First-principles data

Crystal & Space group & Method & Remark & B$_{0}$ [GPa] \\
\hline
Ga$_{6}$Mg$_{2}$Ba & Immm & PBEsol & - & 49 \\
HgZn$_{2}$S$_{3}$ & P1 & PET-MAD-S 1.6+D3(BJ) (machine-learned potential) & - & 66 \\
Ga$_{3}$NiRu$_{2}$Zr$_{3}$ & P$\bar{6}$2m & PET-OMat-S (machine-learned potential) & - & 143 \\
ordered Hg$_{0.2}$Zn$_{0.8}$Se$_{0.4}$S$_{0.4}$Te$_{0.2}$ & Pm & Stillinger-Weber (force field) & - & 83 \\
AlIn3Se10 & P1 & PET-MAD-S 1.6+D3(BJ) (machine-learned potential) & - & 19 \\
Si$_{4}$GeCSn$_{2}$ & Pm & PET-OMat-S (machine-learned potential) & - & 74 \\
Al$_{2}$AuZr & Cmcm & PBEsol & - & 131 \\
Ni$_{2}$Co$_{2}$Fe & R3m & PBEsol & - & 208 \\
ordered Mg$_{0.5}$Hg$_{0.5}$O & R$\bar{3}$m & r2SCAN & - & 107 \\
V$_{5}$TaSi$_{2}$ & P$\bar{4}$m2 & PBEsol & - & 206 \\
ZnCo$_{2}$Sc & Cmcm & PBEsol & - & 151 \\
Sb2S2Te & R-3m & PBEsol+D3 & doubtful: it relaxed to a cell whose proportions differ from the given one's by over 8% & 53 \\